DFT results

| crystal | space group | system | theory | remark | A<sub>iso</sub>(¹³⁹La) [MHz] | anisotropic ¹³⁹La hyperfine coupling constant b (A∥ = a + 2b) [MHz] |
|---|---|---|---|---|---|---|
| hexagonal La2O3 | P-3m1 | N on O's site next to N on O's site, charge +2, spin 1, on the O site with 6 La at a mean 2.73 Å and the O site with 4 La at a mean 2.39 Å, about Cs symmetry, nucleus: La with 6 O at 2.31 to 2.86 Å and 1 N at 2.70 Å, 2.7 Å from the atom with the most spin, mean of 2 alike | HSE06 | the isotropic part lacks core polarization | 34.0 | 7.09 |